DFT results

| formula | case | functional | remark | result |
|---|---|---|---|---|
| hydroxylated α-Al₂O₃(0001) slab carrying 15.3 bridging OH groups per square nanometer of surface | C atom (in a molecule with no bond to the surface; bonded to N and 2 C; C-N 1.36 Å, C-C 1.40 to 1.41 Å) of intact adsorbed benzotriazole, areal coverage of 0.73 per square nanometer | r2SCAN ΔSCF on r2SCAN+rVV10 geometries | not checked against measurements | core-level C 1s binding-energy shift (relative to C bonded to N and 2 C in gaseous benzotriazole, 1.36, 1.39 and 1.41 Å from its heavy neighbours) -1.33 eV; initial-state part of the C 1s shift (relative to C bonded to N and 2 C in gaseous benzotriazole, 1.36, 1.39 and 1.41 Å from its heavy neighbours) -0.48 eV; final-state (screening) part of the C 1s shift (relative to C bonded to N and 2 C in gaseous benzotriazole, 1.36, 1.39 and 1.41 Å from its heavy neighbours) -0.85 eV |
| α-cristobalite SiO₂(101) surface with 4.9 single silanol groups per nm² | C atom (in C4H10AlO3; bonded to 2 H, C and Al; one of 2 alike) of the adsorbed product of the step O-AlEt2* + O3 → O-AlEt(CH2CH2-OOOH)* (earlier: AlEt3 monomer binds at O-H and loses Et as C2H6), areal coverage of 0.61 per square nanometer | HSE06 ΔSCF on r2SCAN+rVV10 geometries | not checked against measurements; the product may have lower forms | core-level C 1s binding-energy shift (relative to C bonded to 2 H, C and Al in gaseous AlEt3) -0.21 eV |
| hydroxylated monoclinic ZrO2(-111), with 4.5 bridging OH per nm² | C atom (bonded to 3 H and Ga; C-Ga 2.00 Å; one of 2 alike) of intact adsorbed GaMe3, coverage 0.75 per nm² | HSE06 ΔSCF on r2SCAN+rVV10 geometries | not checked against measurements; a bond of the surface opens | core-level C 1s binding-energy shift (relative to C bonded to 3 H and Ga in gaseous GaMe3) -1.73 eV |
| β-Si3N4(0001) with 6.0 F and 6.0 NH per nm² | C atom (in CH3; bonded to 3 H, and to Si of the surface) of reacted HfCp2Me2 (split into C11H13FHf (with F from the slab, with no bond to the surface) and CH3 (on Si)), coverage 0.67 per nm² | r2SCAN ΔSCF on r2SCAN+rVV10 geometries | not checked against measurements; other products may be lower | core-level C 1s binding-energy shift (relative to C bonded to 3 H and Hf in gaseous HfCp2Me2) 0.94 eV; initial-state part of the C 1s shift (relative to C bonded to 3 H and Hf in gaseous HfCp2Me2) 1.56 eV; final-state (screening) part of the C 1s shift (relative to C bonded to 3 H and Hf in gaseous HfCp2Me2) -0.62 eV |
| fluorinated monoclinic HfO2(-111), with 18.3 F per nm² | C atom (bonded to 3 H and C; one of 2 alike) of intact adsorbed iPrOH, coverage 0.76 per nm² | r2SCAN ΔSCF on r2SCAN+rVV10 geometries | not checked against measurements; the surface is metastable, as it has a lower form; a bond of the surface opens | core-level C 1s binding-energy shift (relative to C bonded to 3 H and C in gaseous iPrOH, a mean over 2 such atoms) 0.40 eV; initial-state part of the C 1s shift (relative to C bonded to 3 H and C in gaseous iPrOH, a mean over 2 such atoms) 1.33 eV; final-state (screening) part of the C 1s shift (relative to C bonded to 3 H and C in gaseous iPrOH, a mean over 2 such atoms) -0.93 eV |
| OH-terminated bixbyite In₂O₃(111) with a bridging OH density of 3.4 nm⁻² | C atom (in C4H10Ga; bonded to 3 H and C; one of 2 alike) of the adsorbed product of the step O-H* + GaEt3 → O-GaEt2* + C2H6, areal coverage of 0.56 per square nanometer | PBEsol ΔSCF on r2SCAN+rVV10 geometries | not checked against measurements; the product may have lower forms | core-level C 1s binding-energy shift (relative to C bonded to 3 H and C in gaseous GaEt3) -1.58 eV |
| bare Si(111) reconstructed 2×2 with adatoms and rest atoms | C atom (bonded to H, C and N; one of 2 alike) of intact adsorbed pyridine, areal coverage of 0.65 per square nanometer | HSE06 ΔSCF on r2SCAN+rVV10 geometries | not checked against measurements; the real surface's full reconstruction is left out; less sure, as electrons probably drifted into a level that the hole pulls down | core-level C 1s binding-energy shift (relative to C bonded to H, N and C in gaseous pyridine) -1.74 eV |
| bare W(110) | C atom (bonded to 3 H and N; one of 4 alike) of intact adsorbed Hf(NEtMe)4, coverage 0.67 per nm² | RPBE ΔSCF on r2SCAN+rVV10 geometries | not checked against measurements | core-level C 1s binding-energy shift (relative to C bonded to 3 H and N in gaseous Hf(NEtMe)4, a mean over 4 such atoms, after adding the adsorbate-free surface's work function) -0.60 eV |